DFT results

DFT-HSE06 run on ZnTa₃N (space group Cmcm, No. 63), at 4 GPa finished: calculated band gap = 0.00 eV